DFT results

| Compound | Symmetry | Theory | Modulus of rigidity (Hill average) [GPa] | Hill-averaged Young's modulus [GPa] | Elastic stiffness coefficient c$_{11}$ [GPa] | Elastic stiffness coefficient c$_{12}$ [GPa] | Elastic stiffness coefficient c$_{13}$ [GPa] | Elastic stiffness coefficient c$_{33}$ [GPa] |
|---|---|---|---|---|---|---|---|---|
| ScCu$_{2}$InO$_{4}$ | P-3m1, trigonal | MACE-MPA-0 (machine-learned potential) | 36.16 | 98.80 | 175.5 | 71.14 | 86.01 | 316.2 |